Calculations on an isolated slab with 10 metal-atom layers built from bulk P21/c ZrO$_{2}$ in the (-101) orientation (without adsorbed species) with r²SCAN+rVV10 (remark: not checked against measurements) yield an effective coordination number in cation layer 1 (counted from the surface, mean of both faces) of 4.8, an effective coordination number in cation layer 2 (counted from the surface, mean of both faces) of 6.8, an effective coordination number in cation layer 3 (counted from the surface, mean of both faces) of 6.9, an effective coordination number in cation layer 4 (counted from the surface, mean of both faces) of 6.8 and an effective coordination number in cation layer 5 (counted from the surface, mean of both faces) of 6.8.
With r²SCAN+rVV10, we obtain for a free-standing (110) film of 3 cation layers cut from polar orthorhombic (Pca21) Hf0.5Zr0.5O2 (polar axis c, Hf and Zr in alternate planes, bare) (remark: not checked against measurements; it may have no barrier to the lower form; only metastable) an effective coordination number in cation layer 1 (counted from the face with the higher vacuum level) of 4.5, an effective coordination number in cation layer 2 (counted from the face with the higher vacuum level) of 6.7 and an effective coordination number in cation layer 3 (counted from the face with the higher vacuum level) of 5.3.